Crystal	Space group	Functional	Result
AgSb5O13	Cmcm	r2SCAN meta-GGA	number of electrons in occupied 4d states per Ag atom 9.9; silver 4d band centre (filled states only, valence band top at zero) -0.51 eV; number of electrons in occupied 5s states per Sb atom 0.7; antimony 5s band centre (filled states only, valence band top at zero) -9.13 eV; number of electrons in occupied 5p states per Sb atom 1.1; antimony 5p band centre (filled states only, valence band top at zero) -5.62 eV
Ca$_2$Nb$_2$O$_7$	Cmc2$_1$, #36	r2SCAN meta-GGA	number of electrons in occupied 4d states per Nb atom 2.6; niobium 4d band centre (filled states only, valence band top at zero) -3.48 eV; number of electrons in occupied 2p states per O atom 5.0; oxygen 2p band centre (filled states only, valence band top at zero) -2.01 eV
MgTi$_2$FeIr$_2$Ga$_2$	P$\bar{4}$m2, #115	r2SCAN meta-GGA	number of electrons in occupied 3d states per Ti atom 3.0; band center ε_3d − E$_F$ of occupied Ti states -2.24 eV; number of electrons in occupied 3d states per Fe atom 6.8; band center ε_3d − E$_F$ of occupied Fe states -2.28 eV; number of electrons in occupied 5d states per Ir atom 8.1; band center ε_5d − E$_F$ of occupied Ir states -3.28 eV
CsSnBO$_3$	P2$_1$3, #198	r2SCAN meta-GGA	number of electrons in occupied 5p states per Cs atom 5.9; cesium 5p band centre (filled states only, valence band top at zero) -7.86 eV; number of electrons in occupied 5s states per Sn atom 1.5; tin 5s band centre (filled states only, valence band top at zero) -4.00 eV; number of electrons in occupied 5p states per Sn atom 1.3; tin 5p band centre (filled states only, valence band top at zero) -2.61 eV
LaYRu$_2$Ga$_2$	P$\bar{3}$m1, #164	r2SCAN meta-GGA	number of electrons in occupied 4d states per Ru atom 7.5; band center ε_4d − E$_F$ of occupied Ru states -1.74 eV; number of electrons in occupied 4s states per Ga atom 1.2; band center ε_4s − E$_F$ of occupied Ga states -6.73 eV; number of electrons in occupied 4p states per Ga atom 2.0; band center ε_4p − E$_F$ of occupied Ga states -2.54 eV
TlGaGeF6	C2	r2SCAN meta-GGA	number of electrons in occupied 6s states per Tl atom 1.9; thallium 6s band centre (filled states only, valence band top at zero) -2.01 eV; number of electrons in occupied 6p states per Tl atom 0.3; thallium 6p band centre (filled states only, valence band top at zero) -3.02 eV; number of electrons in occupied 4s states per Ga atom 0.4; gallium 4s band centre (filled states only, valence band top at zero) -6.35 eV
Rb3PaS4	Cmmm	r2SCAN+rVV10	number of electrons in occupied 4p states per Rb atom 6.0; rubidium 4p band centre (filled states only, valence band top at zero) -10.24 eV; number of electrons in occupied 6d states per Pa atom 2.7; number of electrons in occupied 5f states per Pa atom 1.7; protactinium 5f band centre (filled states only, valence band top at zero) -0.99 eV; number of electrons in occupied 3p states per S atom 4.8
SbAsTe$_3$	Pnma, #62	r2SCAN+rVV10	number of electrons in occupied 4p states per As atom 3.0; arsenic 4p band centre (filled states only, valence band top at zero) -4.09 eV; number of electrons in occupied 5s states per Te atom 1.9; tellurium 5s band centre (filled states only, valence band top at zero) -11.15 eV; number of electrons in occupied 5p states per Te atom 4.2; tellurium 5p band centre (filled states only, valence band top at zero) -2.72 eV
SrGa4S7	Pmn21	r2SCAN meta-GGA	number of electrons in occupied 4s states per Ga atom 0.9; gallium 4s band centre (filled states only, valence band top at zero) -7.25 eV; number of electrons in occupied 4p states per Ga atom 1.7; number of electrons in occupied 3p states per S atom 4.7; sulfur 3p band centre (filled states only, valence band top at zero) -2.00 eV
MoMn$_8$Ru$_3$	P3m1, #156	r2SCAN meta-GGA	number of electrons in occupied 4d states per Mo atom 5.4; band center ε_4d − E$_F$ of occupied Mo states -2.44 eV; number of electrons in occupied 3d states per Mn atom 5.7; band center ε_3d − E$_F$ of occupied Mn states -2.85 eV; number of electrons in occupied 4d states per Ru atom 7.4; band center ε_4d − E$_F$ of occupied Ru states -2.65 eV
SrMgZn	P2$_1$/c, #14	r2SCAN meta-GGA	number of electrons in occupied 3d states per Zn atom 10; band center ε_3d − E$_F$ of occupied Zn states -7.32 eV
Cs$_3$LaNp$_2$Te$_6$	C2/m, #12	r2SCAN+rVV10	number of electrons in occupied 5f states per Np atom 4.2; neptunium 5f band centre (filled states only, valence band top at zero) -0.49 eV; number of electrons in occupied 5s states per Te atom 1.7; tellurium 5s band centre (filled states only, valence band top at zero) -10.43 eV; number of electrons in occupied 5p states per Te atom 4.7; tellurium 5p band centre (filled states only, valence band top at zero) -1.91 eV